Simulation summary

We ran DFT (PBE) on cubic RhBi3 (space group Im-3) and found that its net moment is 0.00 μB per atom.

We ran r2SCAN+rVV10 on tetragonal HgAu2O2 (space group P41212) and found that its net moment is 0.00 μB per atom.

When Cs4TeCl2 (space group P4/mmm) is calculated with r2SCAN+rVV10, the net moment is 0.00 μB per atom.

When tetragonal Li2Sc3Pd3 (space group P4mm) is calculated with DFT (PBE), the net moment is 0.00 μB per atom.

We ran r2SCAN+rVV10 on NaMg3AlS5 (space group Cm) and found that its net moment is 0.00 μB per atom.

When tetragonal ytterbium dicarbide is calculated with r2SCAN meta-GGA, the net moment is 0.08 μB per atom.

We ran r2SCAN meta-GGA on Rb2AgAuF8 (space group Fmmm) and found that its net moment is 0.00 μB per atom.

When orthorhombic CaV3Sb4 (space group Fmmm) is calculated with r2SCAN+rVV10, the net moment is 0.21 μB per atom.

We ran r2SCAN meta-GGA on CaIr4Zn2As2 (space group I4/mmm) and found that its net moment is 0.00 μB per atom.

We ran r2SCAN meta-GGA on orthorhombic RbTaWO6 (space group Ima2) and found that its net moment is 0.00 μB per atom.

When monoclinic Sr2Mn9Sn8 (space group Cm) is calculated with r2SCAN meta-GGA (remark: the magnetic order is undecided), the net moment is 0.18 μB per atom.

We ran r2SCAN meta-GGA on WRu3Ga2 (space group I4/mmm) and found that its net moment is 0.00 μB per atom.